First-principles data

Crystal & Symmetry & System & Theory & Remark & Result \\
\hline
Al7 N8 Sc1 & Cm & rhenium replacing aluminum, atomically ordered alloy, substitution at the 2a Wyckoff site, 4 neighbouring N atoms, average site–N distance 1.91 Å & r2SCAN & the spin is unsure & unpaired electrons (charge +4) 0.0; unpaired electrons (charge +3) 1; unpaired electrons (charge +2) 2; local moment on the Re atom (charge +3, in its PAW sphere) 0.75 μB; local moment on the Re atom (charge +2, in its PAW sphere) 1.52 μB \\
O-terminated TiN(111) (1 ML of O on the sites of the next N layer, with H on one third of the O atoms) & - & N atom (in C8H27HfN4; bonded to 2 C and Hf) of reacted Hf(NMe2)4 (turned into C8H27HfN4 (with H3 from the slab, on O)), coverage 0.62 × 10¹⁴ cm⁻² & RPBE ΔSCF on r2SCAN+rVV10 geometries & not checked against measurements; an idealized termination; other products may be lower; the hole is probably overscreened in this small cell; a charge-transfer final state, so the main line may lie higher & core-level N 1s binding-energy shift (relative to N bonded to 2 C and Hf in gaseous Hf(NMe2)4, after adding the adsorbate-free surface's work function) 0.00 eV \\
slab of Pca2_1 Hf₀.₅Zr₀.₅O₂(111) in contact on both sides with the (111) surface of short-circuited rhodium electrodes & - & 6 cation planes thick, ordered alloy, fcc Rh strained to fit the film, abrupt single-domain model, polarization counted from cubic fluorite, with 1/2 O added and 1/2 H added for each outermost cation at its top interface, polarized away from the top interface & RPBE on r2SCAN+rVV10 geometries & not checked against measurements & shift of the top interface's electron barrier from the stoichiometric interface's 0.20 eV \\
α-cristobalite SiO₂(101) surface with 4.9 single silanols/nm² & - & etch step (*O)3SiF + HF(g) + H2O(g) → (*O)2SiF2 + *OH + H2O(g) (HF breaking the Si-O back bond, with H2O as the proton's relay; biaxially strained by +2%), supercell cross-section 1.70 nm² & transition-state theory on HSE06-D3(BJ)//r2SCAN+rVV10 with a CCSD(T) cluster correction & r2SCAN+rVV10 missed its lab check on barriers; a higher saddle may lie on the way; a lower path may exist & log10 of the rate constant of crossing the barrier in s⁻¹ (from the adsorbed state, 25 °C) -11.8; log10 of the rate constant of crossing the barrier in s⁻¹ (from the adsorbed state, 250 °C) -2.0; log10 of the rate constant of crossing the barrier in s⁻¹ (from the adsorbed state, 600 °C) 3.2 \\
Al1 N1 & P6₃mc & (112̄2) surface plane, wurtzite structure, 18.4 Å slab, relaxed in the 1×1 cell, a corrugated cut whose sides interlock by 0.31 Å, with Al outermost on one side and N on the other, on the side cut with Al outermost, for the Al atom 0.26 Å below the outermost atom & r2SCAN & may depend on the slab's thickness & outward displacement from the bulk site -0.58 Å; lateral displacement from the bulk site 0.84 Å; Bader charge 2.29 e; shortest Al-N distance 1.775 Å; atomic magnetic moment 0.00 μB \\
BCl₃ on the bare rhenium (0001) surface & - & molecularly adsorbed at 0.95 per nm² & vdW-DF2 & the same calculation in r2SCAN+rVV10 missed its lab check; at best metastable, as a reacted form is lower in r2SCAN+rVV10 & adsorption energy (negative if bound) -0.67 eV \\
monoclinic HfO₂ & - & iron replacing hafnium, defect charge -2, spin moment 4 μB, concentration 1·10²⁰ cm⁻³, neglecting scattering by free electrons and holes & r2SCAN + T-matrix and Boltzmann transport & this method missed its lab check on dopants that give free carriers; leaves out scattering by the defect's spin or reorientation; the host's anharmonic force constants fit less well than usual & mean phonon-defect scattering rate from the mass change alone (1.5 THz) 0.50 ns⁻¹; mean phonon-defect scattering rate from the mass change alone (2 THz) 1.6 ns⁻¹; mean phonon-defect scattering rate from the mass change alone (3 THz) 9.9 ns⁻¹; mean phonon-defect scattering rate from the mass change alone (4 THz) 34 ns⁻¹; mean phonon-defect scattering rate from the mass change alone (6 THz) 48 ns⁻¹; mean phonon-defect scattering rate from the mass change alone (8 THz) 32 ns⁻¹ \\
ZrCl₄ on a fluorinated rutile GeO₂(110) slab with 5.6 terminal and 5.6 bridging F per square nanometre & - & molecularly adsorbed at 0.93 per nm² & r2SCAN+rVV10 & - & shortest bond from adsorbate Zr to surface F 2.49 Å; largest change in Zr-Cl bond length on adsorption 0.044 Å \\
RuCl(CO)(a) → RuCl(a) + CO(a), RuAl(110), Al/Ru termination & - & - & optB88-vdW//rev-vdW-DF2 & the same calculation in rev-vdW-DF2 missed its lab check; the barrier may be too low, as DFT didn't follow the whole path; an earlier saddle may be higher & activation barrier from the adsorbed reactant 0.33 eV \\
wurtzite-type ZnS with calcium substituted on 4.17% of the cation sites & - & zero stress, one Zn₄₆Ca₂S₄₈ special quasirandom structure (SQS) & r2SCAN+rVV10 & - & density 4.052 g/cm³; effective polar phonon frequency (perpendicular to c) 278 cm-1; effective polar phonon frequency (along c) 272 cm-1 \\
product complex of the gas-phase ligand exchange SiH(N(CH3)2)3 + Al(CH3)3 → SiH(CH3)(N(CH3)2)2 + Al(N(CH3)2)(CH3)2 & - & spin singlet & PW6B95-D3(BJ)//ωB97X-D3(BJ) & not checked against measurements & enthalpy at 298 K relative to the separated reactants -117.9 kJ/mol \\
amorphous indium gallium oxide with an atomic In:Ga ratio of 3:1 & - & In atom (bonded to 5 O at 2.12 to 2.22 Å) (the higher in coupling of 2 such), defect-free, melt-quenched sample 8 & HSE06 on r2SCAN geometries & such values missed their lab check, which had only other elements; a learned potential made the glass & quadrupole coupling C_Q of ¹¹⁵In -138 MHz \\
corundum (Al₂O₃) & - & carbon–zirconium complex (C_Al–Zr_Al), charge -1, spin 1/2, about C1 symmetry, nucleus: Zr with 7 O at 1.91 to 2.82 Å and 1 C at 2.24 Å, part of the defect, 2.24 Å from the atom with the most spin & HSE06 & this charge is never the stable one & quadrupole coupling eQVzz/h of ⁹¹Zr -64.2 MHz; field-gradient asymmetry η 0.43; net spin on the atom (in its Voronoi cell) 0.082 electrons; net s spin on the atom (in its PAW sphere) 0.010 electrons; net p spin on the atom (in its PAW sphere) 0.003 electrons; net d spin on the atom (in its PAW sphere) 0.063 electrons \\
the fourth transition state in the aqueous cleavage of the Si-N bond of SiCl(OH)2-NHSiH3 (a cluster model of nitride with leftover Cl) by F⁻ with NH4⁺ & - & 3 further explicit waters, etchant at 1 mol/L, its parts already together, associative path; at this point: Si-N breaks & ωB97M-V/SMD//B3LYP-D4 & - & Si-N Wiberg bond order (bond to the leaving group) 0.19; intrinsic atomic orbital charge on the central Si 1.77 e; intrinsic atomic orbital charge on the leaving N -0.97 e \\
polar Pca2₁ ZrO₂ containing Zn on 3.12% of cation sites together with compensating O-site vacancies on 1.56% of O sites & - & (111) epitaxial film, biaxial strain of -2%, alloy modelled by one Zr₃₁ZnO₆₃ SQS, spatially uniform switching via a tetragonal structure & PBEsol & the same calculation in r2SCAN+rVV10 missed its lab check; real films switch at far lower fields & intrinsic coercive field from the path's steepest slope (forward) 7.3 MV/cm; intrinsic coercive field from the path's steepest slope (backward) 5.4 MV/cm \\
substitutional boron on an niobium site in a-NbN & - & avg. over sites & RPBE on r2SCAN geometries & not checked against measurements; a learned potential made the glass & substitution energy (against bulk B and bulk Nb) 2.08 eV \\